La3PdIn12 [P4/mmm] by DFT (r2SCAN) => nearest neighbours (In–In) 3.02 Å, nearest neighbours (Pd–In) 3.02 Å, nearest neighbours (La–In) 3.34 Å
NbMn3Ga2C2 [P3m1, No. 156] by DFT (r2SCAN) => nearest neighbours (Mn–C) 2.01 Å, nearest neighbours (Nb–C) 2.15 Å, nearest neighbours (Mn–Ga) 2.66 Å
CsRbCoBr4 [P21/m] by r²SCAN+U+rVV10 => distance to the next valence band of its spin 0.00 eV
OsNF3 [Cmcm, No. 63] by hybrid DFT (HSE06) => calculated band gap 1.1 eV
BaSrPd2 [Amm2, No. 38] by DFT (r2SCAN) => interband ε2 (0.5 eV) 37, interband ε2 (0.75 eV) 29, interband ε2 (1 eV) 25, interband ε2 (1.25 eV) 23, interband ε2 (1.5 eV) 18, interband ε2 (2 eV) 10
K3Gd(C2O4)3·3H2O [P-1, No. 2] by r²SCAN+rVV10 => electrons per atom (filled shells, K 3p) 6.0, band centre from the valence band top (filled shells, K 3p) -11.11 eV, electrons per atom (filled shells, Gd 5d) 1.2, band centre from the valence band top (filled shells, Gd 5d) -3.98 eV, electrons per atom (filled shells, Gd 4f) 7.0, band centre from the valence band top (filled shells, Gd 4f) -2.40 eV
K2Cd3O4 [C2/c, No. 15] by DFT (r2SCAN) => electrons per atom (filled shells, K 3p) 6.0, band centre from the valence band top (filled shells, K 3p) -12.62 eV, electrons per atom (filled shells, Cd 4d) 9.9, band centre from the valence band top (filled shells, Cd 4d) -6.64 eV, electrons per atom (filled shells, O 2p) 5.3, band centre from the valence band top (filled shells, O 2p) -1.42 eV
BaSrCd2F8 [I-4, No. 82] by DFT (r2SCAN) => hole mass (in the ab plane) 9.9 m_e, hole mass (along c) 16 m_e
Fe3Rh2Ir3 [Pmmm, No. 47], 193Ir Mössbauer spectrum by DFT (r2SCAN) => mean isomer shift against Ir metal 0.59 mm/s
TlLa(SeO3)2 [C2/c, No. 15] by DFT (r2SCAN) => mean Bader charge (Tl) 0.82 e, mean Bader charge (La) 2.28 e, mean Bader charge (Se) 2.01 e, mean Bader charge (O) -1.19 e
Dy2CuGe4O12 [P-1, No. 2] by DFT (r2SCAN) => electron effective mass 8.10 m_e
Y2Ru2In [Immm] by DFT (r2SCAN) => volume 21 Å³/atom
Rh5Ir7 [C2/m] by DFT (r2SCAN) => formation energy 0.0 eV/atom
Sr2Rh4AuSb3 [P-4m2] by DFT (r2SCAN) => electrons per atom (filled shells, Rh 4d) 8.6, band centre from the Fermi level (filled shells, Rh 4d) -2.41 eV, electrons per atom (filled shells, Au 5d) 9.7, band centre from the Fermi level (filled shells, Au 5d) -4.52 eV, electrons per atom (filled shells, Sb 5s) 1.6, band centre from the Fermi level (filled shells, Sb 5s) -10.17 eV
RhIr2Pd [R-3m, No. 166] by DFT (r2SCAN) => plasma frequency 7.52 eV, rms Fermi velocity 5.08 ×10⁵ m/s, resistivity times mean free path 5.04 ×10⁻¹⁶ Ω m², lowest plasma frequency 6.78 eV, highest plasma frequency 7.86 eV, resistivity times mean free path along best axis 4.64 ×10⁻¹⁶ Ω m²
Sc5Rh6Sn [Cmmm, No. 65] by DFT (r2SCAN) => formation energy -1.0 eV/atom